{"formula": "single Re atom on S-deficient freestanding monolayer 1T-ZrS2, with a closest pair of S atoms removed from the top and bottom surfaces", "case": "at the site where it adsorbs", "xc": "r2SCAN+rVV10", "Bader charge of Re [e]": -0.26, "Hirshfeld moment of Re [μB]": 0.08, "net spin moment [μB]": 1, "shortest Re-S distance [Å]": 2.46, "shortest Re-Zr distance [Å]": 2.52}
{"formula": "Ni3Si", "sg": "Pm-3m", "case": "Re diffusing interstitially", "xc": "DFT (r2SCAN)", "Bader charge of Re (at the transition state) [e]": -0.64, "magnetic moment of Re (at the transition state) [μB]": 0, "relaxation volume (at the transition state) [Å³]": 28.4, "shortest Re-Ni distance (at the transition state) [Å]": 2.14, "shortest Re-Si distance (at the transition state) [Å]": 2.30}
{"formula": "Mo3Si", "sg": "Pm-3n", "case": "Re diffusing interstitially", "xc": "DFT (r2SCAN)", "Bader charge of Re (at the transition state) [e]": -1.11, "magnetic moment of Re (at the transition state) [μB]": 0, "relaxation volume (at the transition state) [Å³]": 27.6, "shortest Re-Si distance (at the transition state) [Å]": 2.18, "shortest Re-Mo distance (at the transition state) [Å]": 2.31}
{"formula": "an extra Re atom in amorphous Ta4N", "case": "relaxed from the largest voids, mean over sites", "xc": "DFT (r2SCAN)", "remark": "a learned potential made the glass", "Bader charge of Re (at the easiest hop's saddle) [e]": -1.30, "Bader volume of Re (at the easiest hop's saddle) [Å³]": 21.8, "magnetic moment of Re (at the easiest hop's saddle) [μB]": 0, "distance from Re to its nearest atom (at the easiest hop's saddle) [Å]": 2.39}